trigonal LaIr$_2$O$_6$ (space group #162)
functional: optB88-vdW
total magnetic moment per atom: 0.23 Bohr magnetons per atom

cubic TiW$_2$Mn (space group #216), (110) slab, 8.6 Å thick
functional: PBEsol
total magnetic moment per atom: 0.23 Bohr magnetons per atom

GdPd2SiGe (space group Cmcm)
functional: PBEsol
total magnetic moment per atom: 1.41 Bohr magnetons per atom

ScTi2Fe3 (space group P4/mmm), (101) surface, 11.2 Å film
functional: optPBE-vdW
total magnetic moment per atom: 0.26 Bohr magnetons per atom

AlB2-type chromium diboride
functional: BLYP
total magnetic moment per atom: 0.31 Bohr magnetons per atom

orthorhombic manganese aluminum (space group #51)
functional: PBEsol
total magnetic moment per atom: 1.12 Bohr magnetons per atom

triclinic Zn$_3$CoTe$_4$O$_{12}$ (space group #2)
functional: r²SCAN+rVV10
total magnetic moment per atom: 0.15 Bohr magnetons per atom

Rb2NaNiF6 (space group Fm-3m), (110) surface, 5.9 Å film
functional: r²SCAN+rVV10
total magnetic moment per atom: 0.10 Bohr magnetons per atom

orthorhombic dysprosium orthoaluminate (space group #62), (001) slab, 10.3 Å thick
functional: HSE06
total magnetic moment per atom: 1.00 Bohr magnetons per atom

CmPd3, (111) film, about 7 Å thick, with Zr for the outermost Cm
functional: LDA
total magnetic moment per atom: 0.58 Bohr magnetons per atom

K$_2$NiO$_2$, (110) slab, approx. thickness 11 Å, Mn instead of the outermost Ni
functional: r²SCAN
total magnetic moment per atom: 0.70 Bohr magnetons per atom

PtPd2Ni4 (space group R3m), (11-20) surface, 4.0 Å film
functional: PBEsol
total magnetic moment per atom: 0.63 Bohr magnetons per atom

tetragonal YMn2B2(100) (space group I4/mmm), 6.9 Å film
functional: r²SCAN
total magnetic moment per atom: 0.91 Bohr magnetons per atom

tetragonal Rh$_4$CoAl$_5$ (space group #123), (101) slab, 11.6 Å thick
functional: LDA
total magnetic moment per atom: 0.00 Bohr magnetons per atom

tetragonal Co$_4$Ni$_5$ (space group #139), (100) slab, 7.4 Å thick
functional: r²SCAN+rVV10
total magnetic moment per atom: 1.27 Bohr magnetons per atom

MnAu2Sn6 (space group Immm), (100) surface, 9.0 Å film
functional: HSE06
total magnetic moment per atom: 0.38 Bohr magnetons per atom

monoclinic HfVS$_2$Te$_2$ (space group #10), atomically thin sheet, 1L nanosheet
functional: rev-vdW-DF2
total magnetic moment per atom: 0.20 Bohr magnetons per atom

monoclinic Rh$_8$CoNi (space group #10)
functional: PBEsol
total magnetic moment per atom: 0.28 Bohr magnetons per atom

Nb3Au2, (110) film, about 10 Å thick, with Ti for the outermost Nb
functional: r²SCAN
total magnetic moment per atom: 0.46 Bohr magnetons per atom

tetragonal potassium tetraoxoruthenate(VII) (space group #88), (100) slab, 8.5 Å thick
functional: r²SCAN
total magnetic moment per atom: 0.17 Bohr magnetons per atom

rhombohedral FeCo$_2$Ni$_4$ (space group #160), (11-20) slab, 6.1 Å thick
functional: PBEsol
total magnetic moment per atom: 1.29 Bohr magnetons per atom

tetragonal LaCoSnN (space group #129)
functional: r²SCAN
total magnetic moment per atom: 0.33 Bohr magnetons per atom

tetragonal CoNi$_5$ (space group #123)
functional: PBEsol
total magnetic moment per atom: 0.80 Bohr magnetons per atom

RuRh$_3$, (100) slab, approx. thickness 8 Å, Co instead of the outermost Ru
functional: HSE06
total magnetic moment per atom: 0.92 Bohr magnetons per atom